DFT results

Formula	Case	Functional	Remark	Result
hydroxylated monoclinic HfO2(-111), with 2.3 terminal OH and 2.3 bridging OH per nm²	C atom (bonded to 3 H and Al, and to Hf of the surface; one of 2 alike) of intact adsorbed AlMe3, coverage 0.76 per nm²	PBEsol ΔSCF on r²SCAN+rVV10 geometries	not checked against measurements	core-level C 1s binding-energy shift (relative to C bonded to 3 H and Al in gaseous AlMe3) -1.33 eV
a-Al2O3 with OH coverage of 7.2 nm⁻²	C atom (bonded to 2 H, C and Ga; one of 3 alike) of intact adsorbed GaEt3, coverage = 0.90/nm2	PBEsol ΔSCF on r²SCAN+rVV10 geometries	not checked against measurements; one small patch, and a learned potential made the glass; the surface is metastable, as it has a lower form	core-level C 1s binding-energy shift (relative to C bonded to 2 H, C and Ga in gaseous GaEt3) -1.19 eV
amorphous SiO2 surface with Si-CH3 species at an areal density of 4.1 nm⁻²	C atom (in a molecule with no bond to the surface; bonded to 3 H and N; one of 4 alike) of intact adsorbed Zr(NEtMe)4, coverage = 0.69/nm2	r²SCAN ΔSCF on r²SCAN+rVV10 geometries	not checked against measurements; one small patch, and a learned potential made the glass	core-level C 1s binding-energy shift (relative to C bonded to 3 H and N in gaseous Zr(NEtMe)4) -0.83 eV; initial-state part of the C 1s shift (relative to C bonded to 3 H and N in gaseous Zr(NEtMe)4) -0.37 eV; final-state (screening) part of the C 1s shift (relative to C bonded to 3 H and N in gaseous Zr(NEtMe)4) -0.46 eV
bare (110)-oriented molybdenum surface	C atom (bonded to 3 H and Al) of intact adsorbed AlMe2(OiPr), coverage = 0.89/nm2	RPBE ΔSCF on r²SCAN+rVV10 geometries	not checked against measurements; at best metastable, as a reacted form is lower	core-level C 1s binding-energy shift (relative to C bonded to 3 H and Al in gaseous AlMe2(OiPr), after adding the adsorbate-free surface's work function) -1.54 eV